Simulation summary

crystal & symmetry & functional & result \\
\hline
Ag$_{2}$ZnAsS$_{4}$ & I-42m & rev-vdW-DF2 & calculated band gap 0.0 eV \\
SrCaNCl & R3m & HLE17 & mean electron effective mass 0.70 m_e \\
BaPtSbGe2 & Fmm2 & DFT (PBEsol) & volume 23 Å³/atom \\
Sc2Se2Te & Immm & DFT (PBEsol) & bulk modulus 45 GPa \\